First-principles data

Zn5S3Se2 (I-4m2, No. 119); PET-OMat-S (machine-learned potential); atomic volume: 21.5 A^3/atom
ZrSi3O8 (P-4m2, No. 115); HSE06@PBE; calculated minimum direct band gap: 6.436 eV
GaAlN2 (P3m1, No. 156), uniaxial [1-100] strain of -0.5%; PBEsol; strain energy per atom: 0.275 meV atom⁻¹; σ (uniaxial, tension positive): -1.520 GPa
Bi2Sb2S3Se3 (R3m, No. 160), at 2 gigapascals; PBE+D3(BJ); relative volume change: -4.396 %
CdSnTe2 (P4mm, No. 99); HSE06; calculated band gap: 0.00 eV
SnSi2Ge3 (I-4m2), +1% biaxial strain in the (001) plane; HSE06; calculated minimum direct band gap: 0.778 eV
Hg-1223 (HgBa2Ca2Cu3O8), -1.5% (100) biaxial strain; PBEsol; c-axis lattice parameter: 15.72 Å; mass per unit volume: 6.291 g/cm3; nearest-neighbor distance averaged over all atoms: 2.085 Å; minimum first-shell coordination distance d_min of Ba: 2.690 Å; distance from Ba to its farthest first-shell neighbor: 2.848 Å; εzz (z normal to the (100) plane): 0.983 %; vs experimental value: unstrained HgBa2Ca2Cu3O8 (Hg-1223, P4/mmm): a = 3.852, c = 15.83 Å (X-ray powder diffraction)
Cd3S2Se (P3m1, No. 156), -3% (0001) biaxial strain; PET-MAD-S 1.6+D3(BJ) (machine-learned potential); strain energy per atom: 13.21 meV atom⁻¹; mean in-plane stress σ∥ (positive = tensile): -2.746 GPa